First-principles data

We ran PBEsol on HSE06 geometries on N_O in theta-Al2O3 (charge +2, spin 1/2, on the O site with 3 Al at a mean 1.83 Å, about C1 symmetry, nucleus: O with 1 N at 1.38 Å and 2 Al at 1.85 to 2.24 Å, 1.38 Å from the atom with the most spin) and found that its isotropic ¹⁷O hyperfine coupling a is -10.8 MHz, its axial ¹⁷O hyperfine coupling b (A∥ = a + 2b) is -37.4 MHz, its quadrupole coupling eQVzz/h of ¹⁷O is -10.9 MHz and its net spin on the atom (in its Voronoi cell) is 0.215 electrons.
We ran PBEsol on HSE06 geometries on Se_O in alpha-quartz SiO2 (P3_221) (charge -1, spin 1/2, about C1 symmetry, nucleus: O with 2 Si at 1.58 to 1.67 Å, 1.67 Å from the atom with the most spin) (remark: this charge is never the stable one) and found that its isotropic ¹⁷O hyperfine coupling a is -27.7 MHz, its axial ¹⁷O hyperfine coupling b (A∥ = a + 2b) is -1.41 MHz, its quadrupole coupling eQVzz/h of ¹⁷O is -5.20 MHz and its net spin on the atom (in its Voronoi cell) is 0.014 electrons.